zinc-blende GaP [F-43m, No. 216], nearest-neighbor H_i–Cd_Ga pair, in its lowest form at each charge / hybrid DFT (HSE06) (remark: the pair may not be bound; it may have changed its form; not checked against measurements) / ε(0/-2) − E_VBM at -2% (001) biaxial strain, lowest-energy orientation 1.862 eV
zinc-blende GaAs [F-43m, No. 216], nearest-neighbor v_Ga–Si_As pair, in its lowest form at each charge / hybrid DFT (HSE06) (remark: the pair may not be bound; it may have changed its form) / ε(-2/-3) − E_VBM at -2% (001) biaxial strain, lowest-energy orientation 1.178 eV